Calculated properties

GaZn$_2$AgTe$_4$ (I$\bar{4}$2m, #121), at 300 kelvin / r²SCAN+rVV10 / κ$_{ph}$ ∥ a: 4.6 W m⁻¹ K⁻¹ / κ$_{ph}$ ∥ b: 4.6 W m⁻¹ K⁻¹ / c-axis lattice thermal conductivity: 4.2 W m⁻¹ K⁻¹
CaBi2O6 (P-31m), at 300 K / DFT-r2SCAN / κ$_{ph}$ ∥ a: 8.2 W m⁻¹ K⁻¹ / κ$_{ph}$ ∥ b: 8.2 W m⁻¹ K⁻¹ / c-axis lattice thermal conductivity: 3.8 W m⁻¹ K⁻¹
LaAu$_2$S$_4$O$_{16}$ (C2/m, #12), at 600 kelvin / DFT-r2SCAN / κ$_{ph}$ ∥ a: 0.87 W m⁻¹ K⁻¹ / κ$_{ph}$ ∥ b: 1.7 W m⁻¹ K⁻¹ / c-axis lattice thermal conductivity: 0.82 W m⁻¹ K⁻¹
ScCuS$_2$ (C2/m, #12), at 300 kelvin / DFT-r2SCAN / κ$_{ph}$ ∥ a: 3.3 W m⁻¹ K⁻¹ / κ$_{ph}$ ∥ b: 3.9 W m⁻¹ K⁻¹ / c-axis lattice thermal conductivity: 2.9 W m⁻¹ K⁻¹
TaSr$_3$NaO$_6$ (R$\bar{3}$c, #167), at 600 kelvin / DFT-r2SCAN / phonon thermal conductivity: 2.2 W m⁻¹ K⁻¹ / isotopically pure κ$_{ph}$: 2.2 W m⁻¹ K⁻¹ / lattice thermal conductivity κ$_L$ for 100 nm grains: 1.9 W m⁻¹ K⁻¹ / lattice thermal diffusivity: 0.83 mm²/s / isochoric volumetric heat capacity: 2.70 MJ/(m³ K) / heat-capacity-weighted mean anharmonic linewidth relative to frequency (%): 5.7
PtSe$_4$ (P2$_1$/c, #14), at 600 kelvin / r²SCAN+rVV10 (remark: metallic, and in good metals electrons carry most of the heat; the lattice part leaves out scattering by electrons, so may be too high) / phonon thermal conductivity: 2.6 W m⁻¹ K⁻¹ / isotopically pure κ$_{ph}$: 2.6 W m⁻¹ K⁻¹ / lattice thermal conductivity κ$_L$ for 100 nm grains: 1.9 W m⁻¹ K⁻¹ / lattice thermal diffusivity: 1.5 mm²/s / isochoric volumetric heat capacity: 1.80 MJ/(m³ K) / heat-capacity-weighted mean anharmonic linewidth relative to frequency (%): 2.0
YLaO$_2$Te (I4mm, #107), at 600 kelvin / DFT-r2SCAN / phonon thermal conductivity: 2.6 W m⁻¹ K⁻¹ / isotopically pure κ$_{ph}$: 2.6 W m⁻¹ K⁻¹ / lattice thermal conductivity κ$_L$ for 100 nm grains: 2.2 W m⁻¹ K⁻¹ / lattice thermal diffusivity: 1.3 mm²/s / isochoric volumetric heat capacity: 1.92 MJ/(m³ K) / heat-capacity-weighted mean anharmonic linewidth relative to frequency (%): 4.4
ordered CdTe$_{0.25}$Se$_{0.5}$S$_{0.25}$ (I$\bar{4}$2m, #121), at 300 kelvin / r²SCAN+rVV10 / phonon thermal conductivity: 4.1 W m⁻¹ K⁻¹ / isotopically pure κ$_{ph}$: 4.1 W m⁻¹ K⁻¹ / lattice thermal conductivity κ$_L$ for 100 nm grains: 1.9 W m⁻¹ K⁻¹ / lattice thermal diffusivity: 3.0 mm²/s / isochoric volumetric heat capacity: 1.37 MJ/(m³ K) / heat-capacity-weighted mean anharmonic linewidth relative to frequency (%): 2.6